DFT results

Formula  Case  Theory  Remark  Result
H3O⁺-assisted hydrolysis of Ge(OH)3–OGeH3 (a cluster mimicking GeO2) at the Ge–O bond in water  3 additional explicit water molecules, 1 M etchant, associative mechanism  ωB97M-V/C-PCM//B3LYP-D4  this method missed its lab check; probably too high, as the hydronium must stay beside the bond  Gibbs free energy barrier at 25 °C (largest rise from the reactants or any preceding minimum) 71.0 kJ/mol; per-bond log10 TST rate (rate in s⁻¹) for 1 M etchant at T = 25 °C 0.4
the aqueous cleavage of the Ge-Ge bond of GeF3-GeH3 (a cluster model of germanium) by HF  3 further explicit waters, etchant at 1 mol/L, associative path  PBE0-D3(BJ)/SMD//B3LYP-D4  this method missed its lab check; ωB97M-V's barriers for Ge and SiGe are far above those from measured etch rates  Gibbs free energy barrier at 25 °C (largest rise from the reactants or any preceding minimum) 185.2 kJ/mol; per-bond log10 TST rate (rate in s⁻¹) for 1 M etchant at T = 25 °C -19.6
nucleophilic cleavage by F⁻ of the Si–N bond in the Si(NH2)2F-NH2 cluster model of Si3N4 in aqueous media  1 M etchant, 3 more waters treated explicitly, associative channel, distinct from the lowest-lying path found  PBE0-D3(BJ)/SMD//B3LYP-D4  this method missed its lab check; ωB97M-V's Si-N barriers are far below those from measured etch rates  Gibbs free energy barrier at 25 °C (largest rise from the reactants or any preceding minimum) 89.3 kJ/mol
cleavage of the Si–O bond in Si(CH3)2(OH)-OH, a molecular model of low-k organosilicate glass, by aqueous H3PO4  microsolvated by 3 additional H2O, c(etchant) = 1 mol/L, direct path without an adduct  ωB97M-V/SMD//B3LYP-D4  this method missed its lab check  Gibbs free energy barrier at 25 °C (largest rise from the reactants or any preceding minimum) 90.1 kJ/mol; per-bond log10 TST rate (rate in s⁻¹) for 1 M etchant at T = 25 °C -3.0; decimal logarithm of the second-order Eyring rate coefficient per bond in dm³ mol⁻¹ s⁻¹ at 25 °C and infinite dilution -3.0
aqueous Ga(OH)2(H2O)-PH2 + OH⁻ reaction (Ga–P cleavage, GaP cluster model)  6 further explicit waters, etchant at 1 mol/L, an alternative to the lowest path found, hydrolysis  ωB97M-V/SMD//B3LYP-D4  this method missed its lab check; the metal has fewer neighbors than in many solids, so may react far more easily than its film; the metal may hold too few waters; ωB97M-V's barriers on metals are below measured ones  Gibbs free energy barrier at 25 °C (largest rise from the reactants or any preceding minimum) 101.6 kJ/mol
the aqueous cleavage of the Si-O bond of Si(OH)3-OSn(OH)3 (a cluster model of a silicate of Sn) by HF  3 further explicit waters, etchant at 1 mol/L, an alternative to the lowest path found, associative path  PBE0-D3(BJ)/SMD//B3LYP-D4  this method missed its lab check; the metal has fewer neighbors than in many solids, so may react far more easily than its film; the metal may hold too few waters; forms with a further bridge, which can be much lower, were left out  Gibbs free energy barrier at 25 °C (largest rise from the reactants or any preceding minimum) 60.4 kJ/mol
the aqueous cleavage of the Hf-O bond of Hf(OH)3-OZr(OH)3 (a cluster model of doped or mixed HfO2) by HF2⁻  3 further explicit waters, etchant at 1 mol/L, a path on which the metal first binds the new group  ωB97M-V/C-PCM//B3LYP-D4  this method missed its lab check; the metal has fewer neighbors than in many solids, so may react far more easily than its film; the metal may hold too few waters; ωB97M-V's barriers on metals are below measured ones; forms with a further bridge, which can be much lower, were left out  Gibbs free energy barrier at 25 °C (largest rise from the reactants or any preceding minimum) 70.8 kJ/mol; per-bond log10 TST rate (rate in s⁻¹) for 1 M etchant at T = 25 °C 0.4
cleavage of the Si–Si bond in the Si cluster model SiH2(OH)-Si(SiH3)3 by HF in water  3 additional explicit water molecules, 1 M etchant, associative mechanism  ωB97M-V/SMD//B3LYP-D4  this method missed its lab check  Gibbs free energy barrier at 25 °C (largest rise from the reactants or any preceding minimum) 52.6 kJ/mol; per-bond log10 TST rate (rate in s⁻¹) for 1 M etchant at T = 25 °C 3.6; decimal logarithm of the second-order Eyring rate coefficient per bond in dm³ mol⁻¹ s⁻¹ at 25 °C and infinite dilution 3.6
the aqueous cleavage of the Si-O bond of Si(OH)2F-OSi(OH)3 (a cluster model of SiO2) by OH⁻  2 further explicit waters, etchant at 1 mol/L, an alternative to the lowest path found, associative path  ωB97M-V/C-PCM//B3LYP-D4  this method missed its lab check  Gibbs free energy barrier at 25 °C (largest rise from the reactants or any preceding minimum) 44.9 kJ/mol
the aqueous cleavage of the Si-H bond of SiF3-H by F⁻  3 further explicit waters, etchant at 1 mol/L, associative path  DLPNO-CCSD(T)/CBS//B3LYP-D4 plus ωB97M-V/SMD solvation  this method missed its lab check  Gibbs free energy barrier at 25 °C (largest rise from the reactants or any preceding minimum) 88.3 kJ/mol; per-bond log10 TST rate (rate in s⁻¹) for 1 M etchant at T = 25 °C -2.7
aqueous cleavage of the Si-Cl bond of Si(OSiH3)(OH)2-Cl (a cluster model of SiO2 with leftover Cl) by HF  3 additional explicit water molecules, 1 M etchant, associative mechanism  ωB97M-V/SMD//B3LYP-D4  this method missed its lab check  Gibbs free energy barrier at 25 °C (largest rise from the reactants or any preceding minimum) 43.1 kJ/mol; per-bond log10 TST rate (rate in s⁻¹) for 1 M etchant at T = 25 °C 5.3; decimal logarithm of the second-order Eyring rate coefficient per bond in dm³ mol⁻¹ s⁻¹ at 25 °C and infinite dilution 5.3
Si–Cl bond-breaking reaction in water between HF and the Si(SiH3)3–Cl cluster model of halogen-etched Si  3 additional explicit water molecules, 1 M etchant, associative mechanism  LC-ωPBE-D3(BJ)/SMD//B3LYP-D4  this method missed its lab check; rough, as its top isn't a saddle; a lower path may exist  Gibbs free energy barrier at 25 °C (largest rise from the reactants or any preceding minimum) 67.9 kJ/mol; per-bond log10 TST rate (rate in s⁻¹) for 1 M etchant at T = 25 °C 0.9